DFT results

With r²SCAN, we obtain for the (010) surface of Ni3RuGe2 [Pmc21] (no spin) an electron work function of 4.9 eV.
Calculations on the (01-15) face of Mn3Co2 [R-3m] with r²SCAN yield an electron work function of 4.3 eV.
With RPBE, we obtain for the (201) surface of BiNiSe [P213] (no spin) an electron work function of 4.3 eV.
Calculations on the (0001) face of Hf5Ir3 [P6_122] with r²SCAN yield an electron work function of 3.5 eV.
Calculations on the (130) surface of YHf4N6 [Cmcm] with r²SCAN yield an electron work function of 2.0 eV.
With r2SCAN+rVV10, we obtain for the (210) face of LaPdSn [Pnma] an electron work function of 3.3 eV.
Calculations on the (11-20) face of CaCu5-type SrCu5 with r²SCAN yield an electron work function of 3.6 eV.
With r²SCAN, we obtain for the (110) face of CsCl-type YIn an electron work function of 3.7 eV.
With r²SCAN, we obtain for the (201) surface of Y2Rh2In [P4/mbm] an electron work function of 3.6 eV.
With PBEsol, we obtain for the (14-50) face of Bi6SbO12 [R-3] an electron work function of 5.2 eV.
Calculations on the (112) surface of Sr2MgCu2 [Immm] with r2SCAN+rVV10 yield an electron work function of 2.9 eV.
Calculations on the (20-1) face of Co2Sn13 [P-1] (no spin) with r²SCAN yield an electron work function of 4.2 eV.
Calculations on the (111) face of ScTi3N [Pm-3m] with r²SCAN yield an electron work function of 4.0 eV.
Calculations on the (11-20) surface of Sc4TlAl [P-6m2] with PBEsol yield an electron work function of 3.8 eV.
Calculations on the (0001) face of HgSn2As2 [R-3m] with r2SCAN+rVV10 yield an electron work function of 5.1 eV.
With r²SCAN, we obtain for the (111) face of NbCuAl2 [P4/mmm] an electron work function of 4.5 eV.
Calculations on the (112) face of Lu2Ni2Al [Immm] (no spin) with LDA yield an electron work function of 4.0 eV.
With r²SCAN, we obtain for the (110) face of Ru3Ge7 [Im-3m] an electron work function of 4.5 eV.
Calculations on the (110) face of Sc3AuN [Pm-3m] with r²SCAN yield an electron work function of 2.8 eV.
With r²SCAN, we obtain for the (001) face of Y2IrGe [P2_1/m] an electron work function of 2.7 eV.
With r²SCAN, we obtain for the (20-1) face of Ni13Ga9 [C2/m] (no spin) an electron work function of 4.2 eV.
Calculations on the (310) face of Tm2Cu2Hg [P4/mbm] with r²SCAN yield an electron work function of 3.9 eV.
With r2SCAN+rVV10, we obtain for the (112) face of La3Pd4Ga7 [C2/m] an electron work function of 3.7 eV.
With r²SCAN, we obtain for the (011) face of FeCo2B [Pnma] an electron work function of 4.5 eV.
Calculations on the (310) face of SrMg8Zn4 [I4/mmm] with r²SCAN yield an electron work function of 3.6 eV.
With RPBE, we obtain for the (21-3) face of Pt6Si5 [P2_1/m] an electron work function of 4.9 eV.
Calculations on the (10-10) face of Zr2Se [P6_3/mmc] with r2SCAN+rVV10 yield an electron work function of 4.1 eV.
Calculations on the (112) surface of NdZrIr [Pnma] with r²SCAN yield an electron work function of 3.4 eV.
Calculations on the (041) face of TiTe5 [Cmcm] with r2SCAN+rVV10 yield an electron work function of 4.7 eV.
Calculations on the (11-28) surface of SrGaGe [P63/mmc] with r2SCAN+rVV10 yield an electron work function of 3.5 eV.
With r²SCAN, we obtain for the (001) face of ZrRh2Si2 [I4/mmm] an electron work function of 3.4 eV.
Calculations on the (010) surface of Cu2GaS3 [Cc] with r²SCAN yield an electron work function of 5.8 eV.